| Crystal | System | Theory | Remark | E_vac − E_CBM(bulk) at the positive polar face [eV] | Depth of the bulk conduction band minimum below the vacuum level of the negative polar face [eV] |
|---|---|---|---|---|---|
| vacuum-separated HfO2 (011) slab containing 7 cation planes and constructed from the non-centrosymmetric orthorhombic structure (space group Pca2_1) | polar axis along c, clean surfaces | r2SCAN+rVV10 | not checked against measurements; it may have no barrier to the lower form; only metastable; the k-mesh can miss a band edge | 0.38 | 2.45 |